Calculated properties

Q: What does rev-vdW-DF2 give for rock-salt SnSe (Fm-3m) (+0.75% biaxial strain in the (001) plane)?
A: The ρ is 5.918 g/cc, the mean distance to the closest neighbouring atom is 3.010 angstrom, the min. Sn–1NN distance is 3.010 angstrom, the maximum first-shell Sn–neighbour separation r_max is 3.036 angstrom and the strain component in the direction normal to (001) is -0.108 %.
Experiment gives unstrained SnSe (Pnma) a density of 6.18 g/cm³ (theoretical (fully dense) density).